Calculated properties

| Compound | Case | Theory | Remark | Result |
|---|---|---|---|---|
| InGaZnO₄ with an amorphous structure | O atom (bonded to 1 In and 3 Zn at 1.96 to 2.17 Å), quenched structure 6, no defects | DFT (r2SCAN) | such values missed their lab check; a learned potential made the glass | C_Q (e²qQ/h) of ¹⁷O -1.27 MHz; quadrupolar asymmetry parameter η_Q 0.87 |
| amorphous indium gallium zinc oxide with an atomic ratio of In:Ga:Zn = 3:1:1 | O atom (bonded to 3 In and 1 Ga at 1.88 to 2.42 Å), quenched structure 1, no defects | r2SCAN with semicore states | such values missed their lab check; a learned potential made the glass | C_Q (e²qQ/h) of ¹⁷O 3.15 MHz |